## Fe2Co3Pt intermetallic [P4mm, no. 99]
PBEsol results
remark: doubtful: it relaxed to a cell whose proportions differ from the given one's by over 8%
magnetic moment per atom: 1.80 μB per atom

## W2CrSi2C5 [P3m1], on the lattice of W2HfSi2C5
LDA results
magnetic moment per atom: 0.15 μB per atom

## CaOsO4 (calcium osmium oxide) [I4_1/a, no. 88]
r2SCAN results
magnetic moment per atom: 0.00 μB per atom

## RhNiHg2 intermetallic [P4/mmm, no. 123], fixed RhNiZn2 cell
r2SCAN results
magnetic moment per atom: 0.00 μB per atom

## Co2Fe3 intermetallic [C2/m, no. 12], +2.4% biaxial (001) strain at constant perpendicular cell length
PBEsol results
magnetic moment per atom: 2.27 μB per atom

## Cr2FeAl intermetallic [Pmmm, no. 47], +2.4% biaxial (001) strain at constant perpendicular cell length
PBEsol results
remark: doubtful
magnetic moment per atom: 0.25 μB per atom

## D022 VPd3 [I4/mmm], +4.5% shear strain between [100] and [001]
r2SCAN results
magnetic moment per atom: 0.32 μB per atom

## MnFe2Pb3 [Cmmm]
HSE06 results
magnetic moment per atom: 1.59 μB per atom

## Mn3Co4Ge2 [P-3m1]
r2SCAN results
magnetic moment per atom: 1.65 μB per atom

## Sr2EuCaMg2 intermetallic [I4/mmm, no. 139]
r2SCAN results
remark: not the ground state
magnetic moment per atom: 1.30 μB per atom

## inverse Heusler Ti2CoGa
r2SCAN results
remark: doubtful
magnetic moment per atom: 0.50 μB per atom

## Fe2Pd intermetallic [Cmmm, no. 65]
LDA (VWN) results
magnetic moment per atom: 1.89 μB per atom

## brannerite-type copper(II) metavanadate [C2/m, no. 12]
PBEsol results
magnetic moment per atom: 0.11 μB per atom

## Co2ZnSn intermetallic [Fm-3m, no. 225], +2.4% biaxial (110) strain at constant perpendicular cell length
rMGGAC results
remark: doubtful: the run may have ended in a false, metastable or unconverged electronic or spin state
magnetic moment per atom: 0.38 μB per atom

## BaSrFe2O6 [Fm-3m]
WC results
magnetic moment per atom: 0.69 μB per atom

## CoCuIn2 [Imm2]
PBEsol+SOC results
magnetic moment per atom: 0.05 μB per atom